First-principles data

(112̄0) CoCu₂Al₃ surface (P3m1, trigonal), slab thickness = 4.1 Å | r²SCAN | work function 4.29 eV
GeBiTe₃ (P1̄, triclinic), Si_{Ge} center, substituted fraction x = 1/6 | PET-OMat-S (machine-learned potential) | substitution energy 0.48 eV
BaSrScTiO₆ (F4̄3m, cubic) | LDA | density of states within about 0.4 eV of the Fermi level 0.612 states/eV per atom
Pt₅SbSi (P4/mmm, tetragonal) | r2SCAN+rVV10+SOC | volume 15.9 Å³ per atom
Sc2AsS (R-3m), (11-20) surface, 13.1 Å film | HSE06 | calculated band gap 0.00 eV
Y5PdAl4 (P4/mmm), (110) surface, 5.0 Å film | HSE06 | calculated band gap 0.00 eV
RbInBr₂ (C2/c, monoclinic) | LAK (remark: doubtful: it includes the strain energy of another functional's geometry) | formation energy -1.59 eV per atom
Ca₃Al₂P₄ (C2/c, monoclinic), Ge_{P} center (6-fold site), substituted fraction x = 1/16 | DD-RSH-CAM | calculated widest gap near the Fermi level 0.875 eV | calculated gap between filled and empty levels 0.754 eV | net spin moment of the cell 1 μB | largest spin moment on one atom 0.253 μB
Pd5Zn2Si (Pbam), (100) surface, 5.4 Å film | HSE12s | work function 4.30 eV
(101) KRh₂As₂ surface (I4/mmm, tetragonal), slab thickness = 11.4 Å | MS0 (remark: doubtful: it includes the strain energy of another functional's geometry) | surface energy 0.98 J/m²
Zn₁₀STe₉ (P1, triclinic), V_{Te}⁰ center (site 6 of 9), 40-atom supercell, referenced to the pure elements | r2SCAN+rVV10 | formation energy 3.35 eV
ZrPt6Zn5 (C2/m), neutral Zr-on-Pt antisite (next to 4 Pt, 7 Zn and 1 Zr), 36-atom cell, from the pure elements | BEEF-vdW (remark: doubtful: it includes the strain energy of another functional's geometry) | formation energy 1.28 eV